First-principles data

According to DFT (PBEsol), BaSrCo4P8 (P4/mmm, no. 123) has a V/N of 16.5 Å^3/atom. At the BEEF-vdW level, WReS2Te2 (Cm, no. 8) (6 GPa) shows a V/N of 20.2 Å^3/atom.